Simulation summary

bare Cu(111), methoxo(methyl)bis(methylcyclopentadienyl)hafnium adsorbed on a full inhibitor layer of 3-hexyne (bound by hexyne → C6H9* + ½ H2; 2.7 per nm²), less one molecule per cell,, 1.48 nm² cell, gas at 10 Pa / transition-state theory on r²SCAN+rVV10 (remark: not checked against measurements; with estimated vibrations) / lg θeq for molecular adsorption at 250 °C, with no reactions considered -5.9
clean Mo(110) versus NH2-terminated AlN(0001) with one quarter of the top Al atoms carrying NH3 instead, initial uptake of MoCl5 after the inhibitor acetylacetone (enol) (100 Pa; a layer with a one-molecule gap in each cell wherever it stays), gas-phase precursor at a pressure of 10 Pa / transition-state theory on optB88-vdW//r²SCAN+rVV10 (no better than guessing on published processes) (remark: r2SCAN+rVV10 missed its lab check on sticking probabilities; first steps on ideal surfaces, not a film's selectivity; this approach missed its lab check on selectivity; uptake on AlN may be too low; uptake on Mo(110) may be too high) / log10(R_Mo(110)/R_AlN) for uptake at 250 °C 2.9 / log10(R_Mo(110)/R_AlN) for uptake at 400 °C 3.4 / log10(R_Mo(110)/R_AlN) for uptake at 550 °C 3.6
amorphous TiO2 with 4.1 OH per nm², reaction Ru(C6H6)(chd) → Ru(C6H6)* + chd (Ru(C6H6)(chd) = (benzene)(1,3-cyclohexadiene)ruthenium), 1.46 nm² cell, gas at 10 Pa / transition-state theory on HSE06-D3(BJ)//r²SCAN+rVV10 (remark: r2SCAN+rVV10 missed its lab check on sticking probabilities; a higher saddle may lie on the way; a lower path may exist; an upper limit; its electronic state is in doubt; one patch of a glass that a learned potential made; other bonds change too; with estimated vibrations) / lg(r_net / s⁻¹) per site, competing pathways excluded, T = 150 °C -11.3 / lg(r_net / s⁻¹) per site, competing pathways excluded, T = 250 °C -8.3 / lg(r_net / s⁻¹) per site, competing pathways excluded, T = 350 °C -6.6 / lg(r_net / s⁻¹) per site, competing pathways excluded, T = 450 °C -5.4
Cr(CO)2⁻ + CO channel of dissociative attachment to Cr(CO)3 in the gas phase / CCSD(T)//ωB97X-D3(BJ) (remark: not checked against measurements; a ground state's spin is unsure) / thermodynamic threshold energy at 0 K 0.59 eV
Heusler Cu2HfAl [Fm-3m], r2SCAN structure / PBEsol + Boltzmann transport with a constant mean free path (remark: the same calculation in r2SCAN missed its lab check) / nH(295 K) from the magnitude of the mean Hall coefficient 2.74 ×10²² cm⁻³ / μ_Hall/ℓ (T = 295 K, MFP ℓ in nm) 1.94 cm²/(V s)
polar orthorhombic (space group No. 29) Hf0.5Zr0.5O2 with Sn on 6.25% of cation sites and uncompensated V_O on 3.12% of the O sublattice, zero external stress, one Hf15Zr15Sn2O62 SQS supercell, one domain, index 1 for the long axis and 3 for the polar axis, pointing along P relative to fluorite / HSE06 hybrid DFT (remark: not checked against measurements) / d33 -1.0 pm/V / d31 -4.9 pm/V / d32 -2.7 pm/V / d15 -5.5 pm/V / d24 6.4 pm/V / effective piezoelectric coefficient d33,f of a clamped film along c -3.01 pm/V
gas-phase dissociative electron attachment e⁻ + SiMe → Si + CH3⁻ / r²SCAN-D4//ωB97X-D3(BJ) (remark: not checked against measurements) / thermodynamic threshold energy at 0 K 2.95 eV
germanium [Fd-3m, #227], fully relaxed (111)[11-2] shear deformation / HSE06 on r²SCAN geometries (remark: the same calculation in r2SCAN missed its lab check; a rough estimate, from a coarse k-mesh) / ideal shear strength (estimated at the r2SCAN peak strain) 6.46 GPa
H2F3⁻-mediated Si–O bond scission in aqueous Si(CH3)3-OSi(OH)3 (a molecular model of a silylated oxide or low-dielectric-constant film), explicit solvation by 3 further H2O, 1 mol dm⁻³ etchant, associative mechanism as an alternative to the lowest route found / ωB97M-V/C-PCM//B3LYP-D4 (remark: this method missed its lab check) / Gibbs free energy barrier at 25 °C (largest rise from the reactants or any preceding minimum) 102.5 kJ/mol
2-atom Ti cluster on a θ-TaN(0001) slab whose next N plane is replaced entirely by NH, lowest-energy configuration found, surface reaction allowed / DFT (PBEsol) (remark: it reacts with the surface, and a lower structure may well be missing; an idealized termination) / shortest Ti-Ti internuclear distance in the cluster 2.61 Å / nearest-neighbor distance to a surface N atom 1.86 Å / sum of the Bader charges of the cluster atoms 3.31 e / μ_spin(cluster), Hirshfeld 0.0 μ_B / E_adh, frozen free-cluster reference (positive = bound) 11.48 eV
wurtzite aluminum nitride, ruthenium on the aluminum site, total spin moment of 2 μB in the -1 charge state and 3 μB in the -2 charge state / DD-r²SCAN + one-dimensional multiphonon theory with HSE06 coupling (remark: the spin is unsure; a lower electronic state was found; the carrier changes its orbital on the way; other routes probably dominate; such values missed their lab check badly, and real capture can be far faster) / direct nonradiative multiphonon electron capture cross section at room temperature, initial charge state -1 3.7e-23 cm²
beta-Si3N4 [P63/m], interstitial N, in its lowest form at each charge / HSE06 hybrid DFT (remark: the supercell may bias an open shell's anisotropy; not checked against measurements) / (+1/0) charge transition level above the VBM at -1.5% hydrostatic volume change 1.170 eV / (+1/0) charge transition level above the VBM at +1.5% hydrostatic volume change 1.187 eV / defect level E(+1/0) − Ev, (001) biaxial strain of -2% 1.167 eV / defect level E(+1/0) − Ev, (001) biaxial strain of +2% 1.185 eV / CTL (+1/0) from the valence band edge at -1% strain, [100] uniaxial loading, most favourable orientation 1.151 eV / CTL (+1/0) from the valence band edge at +1% strain, [100] uniaxial loading, most favourable orientation 1.145 eV
CaPdAl [Pbcm, #57], r²SCAN meta-GGA geometry, axes labelled b, a, c from longest to shortest / HSE06 + Boltzmann transport with a constant relaxation time (remark: the same calculation in r2SCAN missed its lab check on Hall coefficients for a constant mean free path; so anisotropic that a polycrystal's value can lie far from the mean) / ordinary low-field Hall coefficient RH for B ∥ a at 295 K (negative for electrons) 0.083 ×10⁻¹⁰ m³/C / ordinary low-field Hall coefficient RH for B ∥ b at 295 K (negative for electrons) -6.89 ×10⁻¹⁰ m³/C / 295 K low-field ordinary Hall coefficient (B along c, electrons negative, holes positive) -8.25 ×10⁻¹⁰ m³/C / ordinary RH at 295 K (low-field limit, directional average, negative if electron-like) -5.02 ×10⁻¹⁰ m³/C
substrate-free Hf0.5Zr0.5O2 film 10 cation layers thick, cut parallel to the (011) plane of the monoclinic P21/c crystal, layered order with Hf and Zr each on every other plane, no surface passivation / one-shot HSE06 on r²SCAN+rVV10 orbitals and geometries (remark: this method missed its lab check; the k-mesh can miss a band edge) / ionisation energy I from bulk Ev (mean of top and bottom faces) 7.04 eV
an O vacancy with added H and F near the interface of amorphous SiO2 on amorphous InGaZnO4 (model 2), 1.7 Å into the amorphous SiO2 from interface 1 / HSE06 hybrid DFT (remark: one site in one model; the defect moves or rebonds away from this site; this method missed its lab check) / +2/0 trap level above the valence band edge of amorphous InGaZnO4 1.72 eV
hydroxylated monoclinic HfO2(-111) surface (2.3 terminal OH/nm², 2.3 bridging OH/nm²), Cl atom (in Cl3Si; bonded to Si) of the adsorbed product of the step O-H* + SiCl4 → O-SiCl3* + HCl, coverage = 0.76/nm2 / r²SCAN ΔSCF on r²SCAN+rVV10 geometries (remark: its lab check passed, but had no case like this; the product may have lower forms) / Cl 2p3/2 binding energy (referenced to the vacuum level of the adsorbate-free surface, calibrated to one measured line) 203.44 eV
Y-substituted Ga0.75Sc0.25N in the layered hexagonal phase, kept flat, with Y at 8.33% cation-site occupancy, zero pressure, one Ga32Sc12Y4N48 SQS / HSE06 on r²SCAN+rVV10 geometries (remark: not checked against measurements) / ΔE relative to wurtzite 226.1 meV per formula unit
intermediate in the gas-phase ligand-exchange reaction RhF6 + AlCl3 → RhClF5 + AlCl2F, quartet, whose only reacting bonds are the old Rh-F and the new Al-F / ωB97X-D3(BJ) / entropy change from the isolated reactants at 298 K and 1 bar -120.7 J/(mol K) / F···Al separation in the shorter of the additional bonds joining the reactants 1.78 Å / Mayer bond order of the shorter additional F-Al bond between the two reactants 0.69 / r(F-Al) for the longer additional inter-reactant bond 1.79 Å / Mayer bond order of the longer additional F-Al bond between the two reactants 0.69 / sum of Hirshfeld charges on the atoms of the first reactant -0.49 e
a-In–Ga–Zn–O with cation ratio In:Ga:Zn = 1:3:2, In atom (with a share of the trapped electrons; neighbours O at 2.07, 2.18, 2.26 and 2.29 Å; nearest metal Ga at 2.70 Å; 1.71 Å from the defect) at an O vacancy (charge 0; the missing O was bonded to 2 In and 1 Ga; nearest metals Ga at 1.6 Å, In at 1.7 Å, In at 2.2 Å, Zn at 2.7 Å and Ga at 2.7 Å) / r2SCAN meta-GGA (remark: a learned potential made the glass) / change in s-orbital occupation in the atomic sphere relative to the same atom in the defect-free structure 0.08
ZrF2(OH)⁻ + F dissociation channel of electron attachment to an isolated ZrF3(OH) molecule / B2GP-PLYP-D3(BJ)//ωB97X-D3(BJ) (remark: not checked against measurements) / thermodynamic threshold energy at 0 K 5.96 eV
removal of one neutral hydrogen atom from gaseous HfHCl3⁻ to leave HfCl3⁻ / ωB97M-V//ωB97X-D3(BJ) (remark: not checked against measurements) / energy change on dissociation at 0 K 2.94 eV
4H-silicon carbide [P63mc, #186], complex formed by oxygen on the carbon site and nitrogen on the carbon site, 4H polytype, charge 0, spin 1/2, on the hexagonal site of C and the quasi-cubic site of C, about Cs symmetry, nucleus: C with 4 Si at 1.86 to 1.89 Å, 4.46 Å from the atom with the most spin, mean of 2 alike / HSE06 hybrid DFT (remark: this charge is never the stable one) / ¹³C hyperfine A-tensor eigenvalue closest to zero 14.9 MHz / A(¹³C) principal value (second largest in magnitude) 14.9 MHz / principal ¹³C hyperfine coupling constant of largest magnitude 17.0 MHz / core-polarization correction to the ¹³C Fermi-contact hyperfine coupling -0.28 MHz
the gas-phase dissociation GaBr3(NHMe2)⁺ → GaBr2(NHMe2)⁺ + Br / ωB97M-V//ωB97X-D3(BJ) (remark: not checked against measurements) / energy change on dissociation at 0 K 0.80 eV
BSG dielectric containing four boron atoms per 15 silicon atoms (represented by Si30B8O72), one Ar atom, most stable location in one simulation box, center-to-nearest-atom distance in undisturbed glass: 3.02 Å, shortest contact: Ar···O 3.20 Å / r²SCAN on r²SCAN+rVV10 geometries (remark: not checked against measurements; the glass is a bond-switching model) / solution energy (relative to the free gas, negative if bound) -0.05 eV
amorphous InGaZnO4 of low density (5.24 g/cm³), O atom (bonded to 2 Ga and 1 Zn; 2.65 Å from the defect) at interstitial H (charge +1; as a hydroxyl; nearest metals Ga at 2.4 Å, Zn at 2.5 Å, Ga at 2.7 Å, Ga at 3.4 Å and Zn at 3.5 Å) / LAK on r²SCAN geometries (remark: such values missed their lab check; a learned potential made the glass) / ¹⁷O quadrupole coupling C_Q (eQV_zz/h) 5.44 MHz
nickel monosilicide [Pnma, #62], ruthenium on the silicon site / r2SCAN meta-GGA / Bader charge on Ru -0.28 e / local magnetic moment on Ru 0.0 μ_B / trace of the relaxation volume tensor 1.6 Å^3 / shortest Ru-Ni interatomic distance 2.42 Å / shortest Ru-Si interatomic distance 2.49 Å
atomic F adsorbed on Ru/Si-terminated CsCl-type RuSi(110) / rev-vdW-DF2 (remark: this method missed its lab check on binding energies) / adsorption Gibbs free energy ΔG_ads(T, p) at T = 200 °C and p = 10 Pa, harmonic approximation -3.69 eV / adsorption Gibbs free energy ΔG_ads(T, p) at T = 300 °C and p = 10 Pa, harmonic approximation -3.49 eV / adsorption Gibbs free energy ΔG_ads(T, p) at T = 400 °C and p = 10 Pa, harmonic approximation -3.28 eV
α-Al2O3 [R-3c], interstitial H next to interstitial O, charge 0, spin 1/2, about C1 symmetry, nucleus: O with 2 Al at 1.80 to 1.89 Å and 1 O at 1.86 Å, part of the defect and with the most spin / HSE06 hybrid DFT (remark: this charge is never the stable one) / p contribution to the site's PAW-sphere spin magnetisation 0.524 electrons
YNiGa4 [Cmcm, #63], r2SCAN-relaxed structure, a < c < b / PBEsol + Boltzmann transport with a constant relaxation time (remark: the same calculation in r2SCAN missed its lab check on Hall coefficients for a constant mean free path) / ordinary low-field Hall coefficient RH for B ∥ a at 295 K (negative for electrons) 2.07 ×10⁻¹⁰ m³/C / ordinary low-field Hall coefficient RH for B ∥ b at 295 K (negative for electrons) 2.33 ×10⁻¹⁰ m³/C / 295 K low-field ordinary Hall coefficient (B along c, electrons negative, holes positive) 2.20 ×10⁻¹⁰ m³/C / ordinary RH at 295 K (low-field limit, directional average, negative if electron-like) 2.20 ×10⁻¹⁰ m³/C
the reaction MoH* + H* → Mo* + H2* on Si-terminated tetragonal MoSi2(112) / r²SCAN+rVV10//rev-vdW-DF2 (remark: the same calculation in rev-vdW-DF2 missed its lab check; probably too high; only an estimate, as no saddle converged) / activation barrier with respect to the separately adsorbed reactants 1.13 eV
gaseous ZrClBr⁻, doublet, anion of: bromochlorozirconium / ωB97M-V//ωB97X-D3(BJ) (remark: a ground state's spin is unsure) / electronic energy of the quartet relative to the doublet 0.35 eV
Nb5B6 [Cmmm] / rev-vdW-DF2 / minimum B-B distance 1.807 Å / shortest B-Nb interatomic distance 2.373 Å / minimum Nb-Nb distance 2.920 Å